{"compound": "Si", "space_group": "Fd-3m", "system": "ordered alloy with O on 1 of 16 Si sites, neutral Si15O cell of symmetry Imm2, in tension along [111], other stresses relaxed", "method": "GGA-PBEsol", "remark": "not checked against measurements; the cell distorts with no load, and only one orientation of that was followed; earlier instabilities weren't tested", "ideal strength in tension (first peak of the true stress vs. strain curve) [GPa]": 16.5, "critical engineering strain ε_c at peak tensile stress [%]": 18.6, "change in ideal tensile strength relative to the pure host [%]": -18.4}
{"compound": "GaAs", "space_group": "No. 216", "system": "under a constant hydrostatic pressure of 4 GPa, in tension along [100], other stresses relaxed, stress and strain counted from the hydrostatic state", "method": "HSE06 on r2SCAN geometries", "remark": "not checked against measurements", "ideal tensile strength (ITS) estimate at the critical strain from r2SCAN [GPa]": 24.6}